Calculated properties

At the DFT-PBEsol level, rhombohedral GaAlB3N5 (R3m) (-0.75% (0001) biaxial strain) (remark: without LO-TO splitting) shows a maximum zone-center phonon frequency (no LO-TO splitting) of 1221 cm⁻¹.

According to MS-B86bl, MnTiF6 (Fm-3m) (+2% uniaxial strain along [111], other dimensions held) has a calculated band gap E_g of 2.08 eV.

At the PET-OMAD-S (machine-learned potential) level, orthorhombic In2GaBSb2P2 (Pmm2) shows a Hill shear modulus of 25.81 GPa, an isotropic Young's modulus in the Voigt–Reuss–Hill (VRH) scheme of 68.27 GPa, a highest Γ-point phonon frequency of the simulation cell of 544.0 cm⁻¹, a mixing energy relative to In2GaBSb4 and In2GaBP4 in the Pmm2 structure of 61.34 meV/atom, a Poisson's ratio (Voigt–Reuss–Hill average) of 0.323 and a H_V (empirical estimate) of 3.897 GPa.

According to DFT-PBEsol, zinc-blende aluminium arsenide (F-43m) has a calculated direct gap E_g,dir of 1.905 eV. In experiments on AlAs (F-43m), the smallest direct gap is 3.03 eV (zinc blende, 300 K).

At the DFT-PBEsol level, tetragonal GaBP2 (P-4m2) (uniaxially strained by +1% along [001], zero transverse strain) shows an energy difference ΔE with respect to the unstrained lattice of 1.049 meV/atom and a uniaxial stress σ (positive in tension) of 2.247 GPa.

At the MVS level, orthorhombic Mo3Co (Cmmm) shows a DOS within ~0.2 eV of E_F of 0.738 states/eV per atom and a Fermi velocity averaged over the Fermi surface of 4.196 10⁵ m/s.

At the DFT-r2SCAN level, GaAlAs2 (Pmc21) (remark: without LO-TO splitting) shows a maximum zone-center phonon frequency (no LO-TO splitting) of 366 cm⁻¹.

At the PBEsol+D3 level, Na2SrSnCl6 (R3) (remark: doubtful: it relaxed to a cell whose proportions differ from the given one's by over 8%) shows a calculated band gap E_g of 3.47 eV.

According to HSE12, tetragonal Cs2NbF4 (I4/mmm) (remark: doubtful: this method may have relaxed the cell to another structure than the given one) has a highest Γ-point phonon frequency of the simulation cell of 410.1 cm⁻¹.

According to DFT-PBEsol, tetragonal WNi2Al (P4/mmm) has a second-order elastic constant C13 of 192.9 GPa, a second-order elastic constant C33 of 255.5 GPa, a second-order elastic constant C44 of 161.4 GPa, an unscreened plasma energy averaged over polarisation directions of 5.917 eV, an intraband plasma energy for polarisation parallel to the basal plane of 6.410 eV and a c-axis Drude plasma frequency of 4.783 eV.

According to LAK, Al3As2N (Cmc21) has a calculated band gap E_g of 2.30 eV.

According to DFT (LDA), orthorhombic ScAuO3 (Cmmm) (remark: doubtful) has a hole effective mass (harmonic mean over directions) of 2.511 m0.

According to DFT-PBEsol, AlB2-type chromium diboride (P6/mmm) (+2.25% biaxial (11-20) strain at constant perpendicular cell length) has a calculated band gap E_g of 0.00 eV. Measurements on unstrained CrB2 (P6/mmm) find a band gap of 0 eV (a metal, no gap).

According to DFT-r2SCAN, YCrF6 (Fm-3m) (remark: doubtful) has a conduction-band effective mass of 1.53 m0.

At the PBEsol+SOC level, CaPtSiGe2 (I4mm) (+2.4% biaxial strain in the (110) plane, other dimensions held) shows a DOS within ~0.2 eV of E_F of 0.326 states/eV per atom.

According to DFT (LDA), orthorhombic Mg2CdZnTeSe3 (Pmm2) has a conduction-band effective mass of 0.13 m0.

At the DFT-PBEsol level, monoclinic Cd4Hg2S3Te2Se (Cm) shows a formation energy per atom of -0.38 eV/atom.

At the DFT-PBEsol level, tetragonal Zn3Ga (I4/mmm) shows a V/N of 14.9 Å^3/atom.

At the r²SCAN+D3(BJ) level, PtSeTe (C2/m) (+2.25% shear strain between [010] and [001]) shows a lowest zone-centre optic mode frequency (negative when imaginary) of 76.20 cm⁻¹.

According to DFT-PBEsol, NaScPb2O6 (R3) has a V/N of 13.3 Å^3/atom.

At the DFT-r2SCAN level, tetragonal Sn4S5 (I4/m) (+2.4% biaxial (110) strain at constant perpendicular cell length) shows a DOS within ~0.2 eV of E_F of 0.410 states/eV per atom, an energy difference ΔE with respect to the unstrained lattice of 9.681 meV/atom and an average in-plane stress (σ_xx + σ_yy)/2 (tensile > 0) of 2.006 GPa.

According to rVV10, SnGe3Se3Te (Pm) (-0.8% biaxial strain in the (001) plane) has an energy difference ΔE with respect to the unstrained lattice of 0.761 meV/atom and an average in-plane stress (σ_xx + σ_yy)/2 (tensile > 0) of -0.562 GPa.

According to DFT-r2SCAN, KTlI2 (R3m) (+1.5% uniaxial strain along [11-20]) has a V/N of 44.9 Å^3/atom.

At the optB88-vdW level, hexagonal BaCd2 (P6/mmm) shows a DOS within ~0.2 eV of E_F of 0.819 states/eV per atom.